Computed values

We ran HSE06+D3(BJ) on VW2S5Te [P3m1] (remark: doubtful: it includes the strain energy of another functional's geometry) and found that its formation energy from the elements is -0.85 eV atom⁻¹. When Cr4BC [I422] is calculated with MACE-MPA-0 (machine-learned potential), the formation energy from the elements is -0.21 eV atom⁻¹. We ran HSE06 on IrTi5 [Cmmm] (remark: doubtful: it includes the strain energy of another functional's geometry) and found that its formation energy from the elements is -0.35 eV atom⁻¹. When In4Se3 [Pnnm] is calculated with N12 (remark: doubtful: it includes the strain energy of another functional's geometry), the formation energy from the elements is -0.32 eV atom⁻¹. We ran MACE-MPA-0 (machine-learned potential) on ordered Sn1.5Ge0.5N [P6_3/mmc] and found that its formation energy from the elements is 0.42 eV atom⁻¹. We ran TM on W2TaN3 [R32] and found that its formation energy from the elements is -0.51 eV atom⁻¹. We ran PBEsol on Zn4Pd3AgBa2 [C222] and found that its formation energy from the elements is -0.39 eV atom⁻¹. When Ge2Sn7C3 [Cm] is calculated with N12 (remark: doubtful: it includes the strain energy of another functional's geometry), the formation energy from the elements is 0.55 eV atom⁻¹. When BiNaS2 [R3m] is calculated with PBEsol, the formation energy from the elements is -0.74 eV atom⁻¹. When Zn4AuAgZr2 [Amm2] is calculated with SOGGA, the formation energy from the elements is -0.31 eV atom⁻¹. When PbCd2STe2 [Imm2] is calculated with mBEEF (remark: doubtful: it includes the strain energy of another functional's geometry), the formation energy from the elements is -0.48 eV atom⁻¹. When Ta2Si2CGe3 [Cmm2] is calculated with r²SCAN+rVV10 (remark: doubtful: it includes the strain energy of another functional's geometry), the formation energy from the elements is 0.34 eV atom⁻¹. We ran PBEsol on AuAg9 [P4/m] and found that its formation energy from the elements is -0.02 eV atom⁻¹. We ran r²SCAN+rVV10 on CaInI3 [R3m] and found that its formation energy from the elements is -1.46 eV atom⁻¹. We ran LDA on Sn4TeS7 [P3m1] (remark: doubtful: it includes the strain energy of another functional's geometry) and found that its formation energy from the elements is -0.45 eV atom⁻¹. We ran LDA on BiScZn [P4/nmm] and found that its formation energy from the elements is -0.34 eV atom⁻¹. We ran r2SCAN on Rh4NiFe5 [P3m1] and found that its formation energy from the elements is 0.03 eV atom⁻¹. We ran MS1 on Ca3Hg3As2Sb [P-62m] and found that its formation energy from the elements is -0.70 eV atom⁻¹. When VNbCo6 [P-6m2] is calculated with HSE06 (remark: doubtful: it includes the strain energy of another functional's geometry), the formation energy from the elements is 0.40 eV atom⁻¹. When CuNi4Pt3 [I4/mmm] is calculated with r2SCAN (remark: doubtful), the formation energy from the elements is -0.08 eV atom⁻¹. When MgNbPt2 [P4/mmm] is calculated with SCAN+rVV10, the formation energy from the elements is -0.97 eV atom⁻¹. When BaSiS3 [C2/m] is calculated with PBEsol, the formation energy from the elements is -1.39 eV atom⁻¹. When InAgSr [P-62m] is calculated with r²SCAN+SOC, the formation energy from the elements is -0.42 eV atom⁻¹. We ran HSE06 on MoHf4Ge3 [I4/mcm] and found that its formation energy from the elements is -0.66 eV atom⁻¹.